Calculated properties

Within r²SCAN+rVV10, neodymium antimonide [P4/mmm] is found to have a mean Bader basin volume (Nd) of 22.2 Å³ and a mean Bader basin volume (Sb) of 34.9 Å³.
Ir₂La₄Ca [Ima2] was studied in r²SCAN, where its mean Bader basin volume (Ca) equals 22.8 Å³, its mean Bader basin volume (La) equals 33.6 Å³ and its mean Bader basin volume (Ir) equals 37.0 Å³.
Within r²SCAN, Sn₂MgBa₃ [Ibam] is found to have a mean Bader basin volume (Ba) of 34.8 Å³, a mean Bader basin volume (Mg) of 10.5 Å³ and a mean Bader basin volume (Sn) of 64.0 Å³.
C₁₄H₁₆BrNO₄ [P2₁] was studied in r²SCAN+rVV10, where its mean Bader basin volume (C) equals 9.3 Å³, its mean Bader basin volume (H) equals 6.4 Å³, its mean Bader basin volume (O) equals 15.3 Å³, its mean Bader basin volume (N) equals 13.5 Å³ and its mean Bader basin volume (Br) equals 35.5 Å³.
Ca2PtSi2 [C2/m] was studied in r²SCAN, where its mean Bader basin volume (Ca) equals 13.7 Å³, its mean Bader basin volume (Pt) equals 27.5 Å³ and its mean Bader basin volume (Si) equals 24.2 Å³.
Within r²SCAN, Cu₆OF₁₁ [P1] is found to have a mean Bader basin volume (Cu) of 8.9 Å³, a mean Bader basin volume (O) of 12.7 Å³ and a mean Bader basin volume (F) of 12.3 Å³.
SrNiAuP [P4/nmm] was studied in r²SCAN, where its mean Bader basin volume (Sr) equals 18.7 Å³, its mean Bader basin volume (Ni) equals 12.1 Å³, its mean Bader basin volume (Au) equals 26.4 Å³ and its mean Bader basin volume (P) equals 22.8 Å³.
Within r²SCAN+rVV10, TiLiCs₂Sb₂ [Ibam] is found to have a mean Bader basin volume (Cs) of 40.7 Å³, a mean Bader basin volume (Li) of 4.3 Å³, a mean Bader basin volume (Ti) of 14.8 Å³ and a mean Bader basin volume (Sb) of 53.4 Å³.
Sr2Ag2Al [Fdd2] was studied in r²SCAN, where its mean Bader basin volume (Sr) equals 22.0 Å³, its mean Bader basin volume (Ag) equals 33.1 Å³ and its mean Bader basin volume (Al) equals 27.1 Å³.
Within r²SCAN, RuW₂Ta₈ [C2/m] is found to have a mean Bader basin volume (Ta) of 16.2 Å³, a mean Bader basin volume (W) of 19.4 Å³ and a mean Bader basin volume (Ru) of 19.9 Å³.
Ca2(CO3)F2 [Pbcn] was studied in r²SCAN, where its mean Bader basin volume (Ca) equals 11.5 Å³, its mean Bader basin volume (C) equals 2.8 Å³, its mean Bader basin volume (O) equals 13.6 Å³ and its mean Bader basin volume (F) equals 13.3 Å³.
hexagonal lithium peroxide [P6₃/mmc] was studied in r²SCAN, where its mean Bader basin volume (Li) equals 2.8 Å³ and its mean Bader basin volume (O) equals 13.1 Å³.
Within r²SCAN, AlNiLu [P6̄2m] is found to have a mean Bader basin volume (Lu) of 14.8 Å³, a mean Bader basin volume (Ni) of 23.0 Å³ and a mean Bader basin volume (Al) of 13.2 Å³.
Zn₆Ti₅Mg [Immm] was studied in r²SCAN, where its mean Bader basin volume (Mg) equals 5.8 Å³, its mean Bader basin volume (Ti) equals 12.5 Å³ and its mean Bader basin volume (Zn) equals 19.8 Å³.
Al₅NbHf₆ [Cmmm] was studied in r²SCAN, where its mean Bader basin volume (Hf) equals 18.0 Å³, its mean Bader basin volume (Nb) equals 21.0 Å³ and its mean Bader basin volume (Al) equals 19.5 Å³.
Ga₃Zn₂Mg₃ [Cmcm] was studied in r²SCAN, where its mean Bader basin volume (Mg) equals 7.1 Å³, its mean Bader basin volume (Zn) equals 21.9 Å³ and its mean Bader basin volume (Ga) equals 26.7 Å³.
SnAuBaGe₂ [I4mm] was studied in r²SCAN, where its mean Bader basin volume (Ba) equals 26.7 Å³, its mean Bader basin volume (Au) equals 26.3 Å³, its mean Bader basin volume (Sn) equals 26.4 Å³ and its mean Bader basin volume (Ge) equals 22.3 Å³.
ZnFe₅Hf₆ [Immm] was studied in r²SCAN, where its mean Bader basin volume (Hf) equals 14.3 Å³, its mean Bader basin volume (Fe) equals 17.6 Å³ and its mean Bader basin volume (Zn) equals 16.9 Å³.
Na₈As₂Po [Immm] was studied in r²SCAN+rVV10, where its mean Bader basin volume (Na) equals 11.0 Å³, its mean Bader basin volume (As) equals 59.8 Å³ and its mean Bader basin volume (Po) equals 67.2 Å³.
Within r²SCAN, ZnAuCa [Imm2] is found to have a mean Bader basin volume (Ca) of 14.1 Å³, a mean Bader basin volume (Au) of 30.8 Å³ and a mean Bader basin volume (Zn) of 19.4 Å³.
Sn₆Ag₆La [Immm] was studied in r²SCAN, where its mean Bader basin volume (La) equals 24.1 Å³, its mean Bader basin volume (Ag) equals 19.6 Å³ and its mean Bader basin volume (Sn) equals 25.0 Å³.
TaBSe [R3̄m] was studied in r²SCAN+rVV10, where its mean Bader basin volume (Ta) equals 12.1 Å³, its mean Bader basin volume (B) equals 8.8 Å³ and its mean Bader basin volume (Se) equals 24.2 Å³.
Within r²SCAN, Pt₅Sr₂Si₃ [Ibam] is found to have a mean Bader basin volume (Sr) of 16.8 Å³, a mean Bader basin volume (Pt) of 24.1 Å³ and a mean Bader basin volume (Si) of 11.5 Å³.
Within r²SCAN+rVV10, C₁₈H₁₃NO₂ [P1̄] is found to have a mean Bader basin volume (C) of 10.0 Å³, a mean Bader basin volume (H) of 6.5 Å³, a mean Bader basin volume (O) of 19.1 Å³ and a mean Bader basin volume (N) of 11.2 Å³.